Compound & Case & Functional & Remark & Result \\
\hline
SiOCH model surface of methylated a-SiO2 (2.8 Si-CH3/nm², 1.4 OH/nm²) & reaction O-H* + RuCp2 → O-Ru(C5H5)* + CpH (RuCp2 = bis(cyclopentadienyl)ruthenium) at a full inhibitor layer of butylphosphonic acid (bound by BuPO3H2 + OH* → PC4H10O3* + H2O; 0.7 per nm²), 1.45 nm² surface unit cell & r²SCAN+rVV10 & one patch of a glass that a learned potential made; the slab may have a lower form & QTAIM charge of the reacting O atom at the transition state -1.43 e; QTAIM charge of the reacting H atom at the transition state 0.42 e; QTAIM charge of the reacting Ru atom at the transition state 0.82 e; QTAIM charge of the reacting C atom at the transition state -0.17 e \\
amorphous HfO2 surface bearing 6.7 OH groups per nm² & reaction O-H* + Hf(NMe2)4 → O-Hf(NMe2)3* + HNMe2 (Hf(NMe2)4 = tetrakis(dimethylamido)hafnium) at a full inhibitor layer of trimethoxy(propyl)silane (bound by Si(nPr)(OMe)3 + H* → SiC5H13O2* + CH4O; 2.5 per nm²), 1.19 nm² surface unit cell & r²SCAN+rVV10 & an unconfirmed saddle; one patch of a glass that a learned potential made & QTAIM charge of the reacting O atom at the transition state -1.33 e; QTAIM charge of the reacting H atom at the transition state 0.56 e; QTAIM charge of the reacting Hf atom at the transition state 2.52 e; QTAIM charge of the reacting N atom at the transition state -1.23 e \\
amorphous Al2O3 with 7.2 OH per nm² & reaction O-H* + WCl5 → O-WCl4* + HCl at a full inhibitor layer of bis(dimethylamino)dimethylsilane (bound by SiMe2(NMe2)2 + H* → SiC4H12N* + C2H7N; 1.8 per nm²), less one molecule per cell,, 1.11 nm² cell & r²SCAN+rVV10 & one patch of a glass that a learned potential made; the slab has a lower form & QTAIM charge of the reacting O atom at the transition state -1.25 e; QTAIM charge of the reacting H atom at the transition state 0.51 e; QTAIM charge of the reacting W atom at the transition state 2.41 e; QTAIM charge of the reacting Cl atom at the transition state -0.50 e \\